bare p(2×2) buckled-dimer (100) surface of silicon modified by adding 3.4 bromine atoms per square nanometer, recoil ejection of Br from the surface, 1.18 nm² slab at 0 K, outermost Br with 1 bond to substrate Si, launched at 4.746 eV along the outward normal, single run; r²SCAN molecular dynamics; force pulling the Br atom back toward the surface at 16.28 fs 2.30 eV/Å; force pulling the Br atom back toward the surface at 35.22 fs 2.24 eV/Å; force pulling the Br atom back toward the surface at 58.12 fs 1.87 eV/Å; force pulling the Br atom back toward the surface at 85.95 fs 1.02 eV/Å; force pulling the Br atom back toward the surface at 121.72 fs 0.48 eV/Å; force pulling the Br atom back toward the surface at 169.41 fs 0.22 eV/Å
wurtzite BeO in P63mc, B on Be's site next to B on Be's site, charge 0, C1 symmetry; DFT (r2SCAN); d_min(B–O) at the defect 1.402 Å; average B–O bond length (2 bonds) for the defect B atom farther from its nearest O 1.506 Å; total spin magnetic moment 0 μ_B
monoclinic gallium oxide, pair made of In incorporated on the Ga sublattice and a vacancy on the Ga sublattice, charge -2, spin 1/2, on the Ga site with 4 O at a mean 1.84 Å and the Ga site with 6 O at a mean 2.00 Å, about Cs symmetry, nucleus: O with 4 Ga at 1.87 to 2.10 Å, 2.72 Å from the atom with the most spin, mean of 2 alike; PBEsol on HSE06 geometries; ¹⁷O Fermi contact term -1.89 MHz; electron–nuclear dipolar coupling constant T for ¹⁷O (A∥ = A_iso + 2T) -7.59 MHz; oxygen-17 quadrupole coupling constant (QCC) -2.18 MHz; net unpaired spin inside the atomic Voronoi polyhedron 0.044 electrons
Ge substituting for Al in a stack of amorphous Al2O3 sandwiched between Mo(110) electrodes, with 6.2 nm⁻² of excess O, interface 1, 2.4 Å from the electrode's outermost plane, site with 5 O neighbours, 8.9×10¹³ per cm²; LAK (remark: one site in one model; includes a wider rearrangement of the stack; only its sign was checked against measurements); ΔSBH for electrons (positive = increase in effective work function) -0.13 eV
bare Ir(111), C atom (in C6H14NSi; bonded to H, N and 2 C; one of 2 alike) of reacted SiH3(NiPr2) (split into C6H14NSi (on Ir) and 3 × H (on Ir)), coverage 0.98 per nm²; r²SCAN ΔSCF on r²SCAN+rVV10 geometries (remark: not checked against measurements; other products may be lower; the hole is probably overscreened in this small cell; a charge-transfer final state, so the main line may lie higher); core-level C 1s binding-energy shift (relative to C bonded to H, N and 2 C in gaseous SiH3(NiPr2), after adding the adsorbate-free surface's work function) 0.04 eV
an extra Y atom in amorphous Ta2O5, charge +3, mean over cells; HSE06 on r²SCAN geometries (remark: not checked against measurements; a learned potential made the glass); diffusion barrier for 10 Å of travel starting at the global-minimum site 2.78 eV
clean Al(111), ordered monolayer of the phosphonic acid C10H6F17O3P (R-PO(OH)2 → RPO3* + H2, R = 1H,1H,2H,2H-perfluorodecyl), 2.42 molecules/nm², 1 per cell; BEEF-vdW on rev-vdW-DF2 geometries (remark: not checked against measurements); work function of the surface without the monolayer 4.27 eV
unsupported 6-cation-layer ZrO2 (001) slab cleaved from the monoclinic P21/c phase, 2×1 cell, bare, 1 Nb on Zr sites and 1 N on O sites per 54 Å² cell, dopants in the middle layers; r²SCAN+rVV10 (remark: not checked against measurements); layer-resolved mean bond-vector change on doping, cation layer 1 from either surface, face-averaged 0.02 Å; layer-resolved mean bond-vector change on doping, cation layer 2 from either surface, face-averaged 0.03 Å; layer-resolved mean bond-vector change on doping, cation layer 3 from either surface, face-averaged 0.06 Å
amorphous Ga-Zn oxide (Ga:Zn = 2:1), O atom (bonded to 2 Ga and 1 Zn at 1.84 to 2.01 Å), defect-free, quenched sample 7; r²SCAN with semicore states (remark: such values missed their lab check; a learned potential made the glass); ¹⁷O quadrupolar coupling constant C_Q 5.58 MHz
low-density amorphous InGaZnO4 (5.53 g/cm³) with one O atom replaced by F, first shell of the O site before the defect is introduced: Zn at 1.98 Å, In at 2.15, 2.40 and 2.40 Å; DFT (r2SCAN) (remark: a learned potential made the glass; not checked against measurements; one site in one model); Fermi level, counted upwards from the conduction band minimum, at which the ion takes two electrons and parts into a neutral O vacancy and a distant ion (charge +1) 0.62 eV
(0001)-oriented wurtzite Al0.67Sc0.33N between shorted (111)-oriented platinum electrodes, 8 cation planes thick, ordered alloy with zigzag chains of the rarer cation, fcc Pt strained to fit the film, abrupt single-domain model, with Sc in place of all the outermost cations at its top interface, at the top electrode; PBEsol on r²SCAN+rVV10 geometries (remark: the same calculation in r2SCAN+rVV10 missed its lab check; a band edge may be pinned at the Fermi level; includes any change in the interface's bonding); change in electron barrier height on polarisation reversal (pointing away from the electrode minus towards it) -0.71 eV
wurtzite aluminum nitride, pair made of Hf incorporated on the Al sublattice and Li incorporated on the Al sublattice, charge 0, spin 1/2, about C1 symmetry, nucleus: Hf with 5 N at 1.97 to 2.81 Å, part of the defect, 4.45 Å from the atom with the most spin; r²SCAN on HSE06 geometries; net unpaired spin inside the atomic Voronoi polyhedron 0.002 electrons
alpha-cristobalite SiO2 (101) surface carrying 4.9 × 10¹⁴ single silanols/cm², band of the antisymmetric C-H stretch of CH2 bonded to two C (2 modes per cell) at the reacting site after the step O-H* + SiMe3(NC4H8) → O-SiMe2(NC4H8)* + CH4, lateral cell size 1.6 nm²; DFT (PBEsol) (remark: the product may have lower forms); d_avg of the bonds involved in the stretching mode 1.102 Å
tantalum diboride in P6/mmm, Cr incorporated on the Ta sublattice; DFT (r2SCAN); QTAIM atomic charge q(Cr) 1.08 e; local magnetic moment on Cr 2.74 μ_B; defect relaxation volume -2.0 Å3; d_min(Cr-B) 2.40 Å; d_min(Cr-Ta) 3.09 Å
beryllium and zirconium co-doped zinc blende GaN, 4.17 at.% Be and 4.17 at.% Zr on the cation sublattice, relaxed lattice parameters and positions (zero stress), one Ga44Be2Zr2N48 SQS, no configurational averaging; r²SCAN+rVV10; effective coordination number (ECN) of Ga 4.0; average bond distance of Ga to its bonded neighbors 1.945 Å; effective coordination number (ECN) of Zr 4.0; average bond distance of Zr to its bonded neighbors 2.051 Å; effective coordination number (ECN) of Be 4.0; average bond distance of Be to its bonded neighbors 1.824 Å
corundum (alumina), pair made of Ca incorporated on the Al sublattice and N incorporated on the O sublattice, charge +1, spin 1/2, about C1 symmetry, nucleus: N with 1 O at 1.42 Å, 2 Al at 1.88 to 1.90 Å and 1 Ca at 2.40 Å, part of the defect and with the most spin; hybrid DFT (HSE06) (remark: this charge is never the stable one); isotropic hyperfine parameter A_iso of ¹⁴N 30.1 MHz; ¹⁴N anisotropic hyperfine constant b (A∥ = a + 2b) 34.0 MHz; quadrupolar coupling constant C_Q for nitrogen-14 -6.69 MHz; quadrupolar asymmetry parameter η_Q 0.79; net unpaired spin inside the atomic Voronoi polyhedron 0.595 electrons; l = 0 projected spin population in the atom's PAW sphere 0.018 electrons
a 6-atom Sb cluster on bare TaC(100), lowest heaped or upright form; r²SCAN+rVV10; minimum Sb-Sb interatomic distance in the cluster 2.80 Å; shortest interatomic distance to C in the surface 2.72 Å; Σq_Bader over the cluster atoms -0.97 e; net spin magnetization of the cluster by Hirshfeld partitioning 0.0 μ_B; energy to detach the cluster from the support with its shape held frozen (positive if bound) 7.12 eV
polar orthorhombic (Pca21) ZrO2 with Y on 6.25% of the cation sites and V on 6.25% of the cation sites, zero stress, single Zr28Y2V2O64 SQS, homogeneous polarization switching via Pbcm, O ions crossing the cation planes; DFT (r2SCAN) (remark: not checked against measurements); activation barrier for ferroelectric switching 127.6 meV per formula unit; energy offset of the reversed-polarization state from the starting state, without dopant migration 5.8 meV per formula unit; half the switched polarization along c 82.5 μC cm⁻²
aminated monoclinic HfO2(001) covered with bridging NH2 (3.8 per nm²) and bridging OH (3.8 per nm²), band of the O-H stretch of hydrogen-bonded OH bonded to two Hf (one mode per cell) at the reacting site after the step N-H* + SiMe3(NMe2) → N-SiMe3* + HNMe2, lateral cell size 1.1 nm²; r²SCAN+rVV10 (remark: such values missed their lab check in r2SCAN+rVV10; the product may have lower forms; rough for a hydrogen-bonded group); 0→1 transition wavenumber (Morse oscillator estimate) 2674 cm^-1
rutile germanium dioxide in P4_2/mnm, K interstitial migration, path: the lowest for long-range travel along one line, charge +1; DFT (PBEsol) (remark: not checked against measurements); lowest principal component of the activation elastic dipole tensor, transition state minus the orientation average of the ground state (positive if the crystal expands) -0.3 eV; ΔP_2 (ΔP_1 ≤ ΔP_2 ≤ ΔP_3), principal values of the saddle-point elastic dipole minus the orientation-averaged ground-state dipole, positive = expansive 1.9 eV; highest principal value of the activation elastic dipole tensor (saddle point minus orientation-averaged ground state, positive for expansion) 3.3 eV
an extra S atom in amorphous Ti35Si22N43, in one cell, at the highest saddle of the easiest endless path, with nearby atoms Ti 2.26, Ti 2.28, Ti 2.33, Ti 2.33, N 2.38, Ti 2.38 Å away; DFT (r2SCAN) (remark: a learned potential made the glass; no mode is imaginary here, as the unstable one also moves the host); lowest of the three normal-mode frequencies of sulfur in a rigid host 307 cm^-1; S local vibrational mode (LVM) frequency (middle of three, fixed host) 397 cm^-1; S vibrational frequency (frozen host, highest of three modes) 461 cm^-1
SiOC(CH3)(CHC(CH3)(O))_ad → acac_ad + Si_ad on platinum (111), acac: acetylacetonate; harmonic transition-state theory on RPBE//rev-vdW-DF2; log10 k_fwd (s⁻¹) at 200 °C 6.3; log10 k_fwd (s⁻¹) at 300 °C 7.6; log10 k_fwd (s⁻¹) at 400 °C 8.5; log₁₀(k_−1/s⁻¹), reverse step, per site with θ = 1 for each reacting adsorbate, T = 300 °C 13.1
4H-silicon carbide, pair made of Mg incorporated on the Si sublattice and Mg incorporated on the Si sublattice, 4H polytype, charge +1, spin 5/2, on the hexagonal site of Si and the quasi-cubic site of Si, about Cs symmetry, nucleus: C with 4 Si at 1.88 to 1.89 Å, 5.58 Å from the atom with the most spin, mean of 2 alike; r²SCAN on HSE06 geometries; net unpaired spin inside the atomic Voronoi polyhedron 0.108 electrons
hydroxylated (0001) slab of hexagonal La2O3 bearing 10.0 OH per square nanometer of surface, reaction O-H* + ZrCl4 → O-ZrCl3* + HCl (first ligand exchange), 1.20 nm² slab cell; transition-state theory on HSE06-D3(BJ)//r²SCAN+rVV10 (remark: r2SCAN+rVV10 missed its lab check on barriers; a higher saddle may lie on the way; the products lie above the transition state); log10 k (s⁻¹) for barrier crossing starting from an intermediate, 100 °C 1.0; log10 k (s⁻¹) for barrier crossing starting from an intermediate, 200 °C 3.7; log10 k (s⁻¹) for barrier crossing starting from an intermediate, 300 °C 5.4; log10 k (s⁻¹) for barrier crossing starting from an intermediate, 400 °C 6.6
the reaction SiH3N(CH3)2* → SiH2N(CH3)2* + H* on Si-terminated CoSi2(111) precovered with 5.4 Co per nm², 1.12 nm² cell; r²SCAN+rVV10//rev-vdW-DF2 (remark: the same calculation in rev-vdW-DF2 missed its lab check on clean surfaces' barriers; may include the slab's own magnetism; no saddle was found on the path; the top lies below the separated reactants or products); top of the proposed energy profile, with the gas-phase reactant as the zero of energy -3.09 eV
single Bi adatom on bare C54-TiSi2(001), adsorbate–surface reactions permitted; DFT (PBEsol) (remark: the same calculation in r2SCAN+rVV10 missed its lab check; it reacts with the surface, and a lower structure may well be missing; the thin slab distorts; the surface is metastable, as it has a lower form); energy released on adsorbing a free atom from vacuum (positive if exothermic) 3.94 eV
the reaction W((CH3)3CN)2(N(CH3)2)2(g) + 2 SiCl4(g) + 5 H2(g) → WSi2(s) + 2 CH3C(CH2)CH3(g) + 2 CH3NCH2(g) + 8 HCl(g) + 2 NH3(g); ωB97M(2) with measured sublimation enthalpies and rev-vdW-DF2's formation energy of the solid (remark: the same calculation in ωB97M-V missed its lab check); reaction enthalpy at 298 K 7.72 eV
an extra Cl atom in amorphous Ru72B28, mean over cells, without zero-point energy; DFT (r2SCAN) (remark: not checked against measurements; a most stable site has a host atom moved to another place, and a lower one may have been missed; one hop may have a higher saddle; leaves out a cell with no converged saddle; for H in metallic glasses such barriers are mostly above the measured ones; a learned potential made the glass); energy barrier to diffusion E_diff 2.65 eV
amorphous ternary oxide containing indium and zinc in a mole ratio of 2 to 1, O atom (bonded to 2 In and 1 Zn; 3.98 Å from the defect) at interstitial H (charge -1; as a hydroxyl; nearest metals In at 2.4 Å, In at 2.7 Å, In at 2.7 Å, In at 3.3 Å and In at 3.4 Å); LAK on r²SCAN geometries (remark: such values missed their lab check; a learned potential made the glass; it may ionize in a larger cell; metals trap two of the electrons, and in HSE06 such forms are almost never as stable as charge +1); ¹⁷O quadrupolar coupling constant C_Q 4.30 MHz
gas-phase e⁻ + LaCl3(tetrahydrofuran) → LaCl2(tetrahydrofuran)⁺ + Cl + 2 e⁻, thf: tetrahydrofuran; B2GP-PLYP-D3(BJ)//ωB97X-D3(BJ) (remark: not checked against measurements); thermodynamic energy threshold E_thr at 0 K 10.52 eV
adsorbed hydrogen atom on a molybdenum (321) surface already bearing 1.8 acetylacetonate groups per square nanometer, 1.67 nm² cell, acac: acetylacetonate; optB88-vdW//rev-vdW-DF2 (remark: the same calculation in rev-vdW-DF2 missed its lab check on clean surfaces; the layer has a lower arrangement that the search missed; the clean surface's cell may differ in width); weakening of adsorption relative to the clean surface (positive if weaker) 0.01 eV
(Ca, Ti) co-doped layered hexagonal AlN with 8.33% Ca and 8.33% Ti on the cation sites, layers held flat, epitaxially strained to the (0001) plane of the wurtzite phase at +1% biaxial strain, single Al40Ca4Ti4N48 SQS; HSE06 on r²SCAN+rVV10 geometries (remark: this method missed its lab check); computed E_gap (counting any defect levels) 2.14 eV